Computed values

compound; symmetry; system; functional; remark; result
AlMe2Cl adsorbed on fluorinated bixbyite In2O3(111), with 3.4 bridging F per nm²; -; molecularly adsorbed at 0.56 per nm²; r2SCAN+rVV10; at best metastable, as a reacted form is lower in r2SCAN+rVV10; "Q_Bader(adsorbate), net 0.15 e; adsorbate-induced shift of the vacuum level 0.13 eV"
cubic TiC; -; rhenium atom occupying a titanium lattice site (Re_Ti); DFT-PBEsol; not checked against measurements; "ΔE^f (hydrostatic, ΔV/V_0 = -1.5%) -29 meV; ΔE^f (hydrostatic, ΔV/V_0 = +1.5%) 32 meV; E_f(ε) − E_f(0) for biaxial strain ε = -2% in the (001) plane -50 meV; E_f(ε) − E_f(0) for biaxial strain ε = +2% in the (001) plane 76 meV; strain-induced shift in formation energy, uniaxial stress along [100], ε = -1% -12 meV; strain-induced shift in formation energy, uniaxial stress along [100], ε = +1% 14 meV"
formation of AlI* and acac* from Al(acac)I* on the Al/Rh-terminated (110) face of RhAl; -; acac: acetylacetonate; optB88-vdW//rev-vdW-DF2; "this method puts whole depositions too far uphill; a pose with a barely broken bond is lower"; reaction energy at infinite separation of the adsorbed species 1.22 eV
Cl on O's site in amorphous In-Ga-Zn oxide (In:Ga:Zn = 1:3:2); -; mean over sites; DD-PBE0; "a learned potential made the glass; not checked against measurements"; "energy of reaction of ½Cl2 with the oxygen vacancy of charge 0 to give a filled site of charge +1 (Fermi level at the bottom of the conduction band, negative if energetically favourable) -0.57 eV; energy of reaction of ½Cl2 with the oxygen vacancy of charge +2 to give a filled site of charge +1 (Fermi level at the bottom of the conduction band, negative if energetically favourable) -2.20 eV"
reaction SiFCl2I(g) + e⁻ → SiCl2I(g) + F⁻(g); -; -; r2SCAN-D4//ωB97X-D3(BJ); not checked against measurements; thermodynamic threshold (T = 0 K) 2.98 eV
CH2CH* → CH2* + CH* on Al-terminated θ-CuAl2(001); -; -; RPBE//rev-vdW-DF2; not checked against measurements; reaction energy at infinite separation of the adsorbed species -0.37 eV
alpha-quartz SiO2; P3221; complex formed by an oxygen vacancy defect and a sulfur atom occupying an oxygen lattice site (Vac_O–S_O), spin magnetic moments of 0 and 1 μB in charge states 0 and -1, respectively; DD-r2SCAN; the same atoms are lower as another defect; "charge-state transition level (0/1-) referenced to the VBM 9.40 eV; charge-state transition level (0/1-) under the CBM 1.18 eV"
aqueous conversion of [Ta(C7H3NO4)(OH)3(H2O)] (pentagonal bipyramidal, singlet, ligand bound by 2 carboxyl O and 1 ring N) to [TaO(C7H3NO4)(OH)(H2O)] (octahedral, singlet, ligand bound by 2 carboxyl O and 1 ring N); -; "balanced by liquid water; ligand, in any protonation state: dipicolinate"; PBE0-D3(BJ)/SMD//B3LYP-D4 with no outer waters; not checked against measurements; standard Gibbs free energy change at 25 °C 17.4 kJ mol⁻¹
gas-phase dissociative electron attachment e⁻ + Ge(OH)(Me-amd) → Ge(Me-amd) + OH⁻; -; Me-amd: N,N'-dimethylacetamidinato; ωB97M-V//ωB97X-D3(BJ); not checked against measurements; thermodynamic threshold (T = 0 K) 2.45 eV
bare, unpassivated (10-10) AlN; -; "surface Al atom (bonded to 3 N, and to N of the adsorbate; level with the adsorbate-free surface's top heavy atom; one of 2 alike) beside reacted SiH(NMe2)3 (split into C4H13N2Si (on Al and N) and C2H6N (on Al)), adsorbed at a surface density of 1.08 × 10¹⁴ per cm²"; PBEsol ΔSCF on r2SCAN+rVV10 geometries; "its lab check passed, but had no case like this; its calibration, in a metal, may not carry over; other products may be lower"; aluminum 2p3/2 ionisation energy referred to the adsorbate-free surface's vacuum level after calibration against a single measured line 77.57 eV
anatase TiO2 supercell of 8 formula units with 1 Zn substituting for Ti and 2 F for O; -; most stable arrangement identified, cell fully relaxed at 0 GPa; HSE06 on r2SCAN+rVV10 geometries; "the same calculation in r2SCAN+rVV10 missed its lab check; these methods wrongly put other TiO2 phases below rutile"; total-energy difference (this phase minus rutile) -15.9 meV per formula unit
asymmetric 90.0° tilt grain boundary about [110], (-1 1 0)/(0 0 -1) in bcc Mo; -; -; DFT-r2SCAN; -; "V_xs/A 0.21 angstrom; minimum Mo-Mo internuclear distance 2.46 angstrom"
Si dangling bond (backed by two Ge and one O) with B in place of the Si near the interface of HfO2/SiO2 on Si0.75Ge0.25(001) strained to Si; -; 0.4 Å into the Si0.75Ge0.25 from interface 4, lower (001) face of Si0.75Ge0.25 against SiO2; DFT-HSE06; "one site in one model; shallow levels aren't counted"; charge state stable throughout the band gap of Si0.75Ge0.25 0.00 e
hydroxylated monoclinic HfO2(-111), with 2.3 terminal OH and 2.3 bridging OH per nm²; -; "C atom (in C9H17HfN2; bonded to H, 2 C and Hf; one of 5 alike) of the adsorbed product of the step O-H* + HfCp(NMe2)3 → O-Hf(C5H5)(NMe2)2* + HNMe2, coverage 0.76 per nm²"; PBEsol ΔSCF on r2SCAN+rVV10 geometries; "not checked against measurements; the product may have lower forms"; carbon 1s core-electron binding energy shift (ΔCEBE) relative to C bonded to H, 2 C and Hf in tris(dimethylamino)cyclopentadienyl hafnium vapor -0.30 eV
amorphous Ga-Zn oxide (Ga:Zn = 2:1); -; "O atom (bonded to 3 Ga; 2.69 Å from the defect) at an O vacancy (charge +2; the missing O was bonded to 2 Ga and 1 Zn; nearest metals Zn at 2.6 Å, Ga at 2.9 Å, Ga at 3.0 Å, Ga at 3.1 Å and Ga at 3.2 Å)"; HSE06 on r2SCAN geometries; "such values missed their lab check; a learned potential made the glass"; nuclear quadrupole coupling constant C_Q of ¹⁷O 5.80 MHz
clean Si(001)-(2×1); -; reaction AsH3(g) → AsH2* + H* (dissociative adsorption) at the two atoms of one dimer (bare Ge and bare Ge), slab model with a 2.36 nm² lateral cell; RPBE//r2SCAN+rVV10; "r2SCAN+rVV10 missed its lab check on barriers; the adsorbed state is at another site"; surface reaction barrier from the adsorbed reactant, E_act 0.83 eV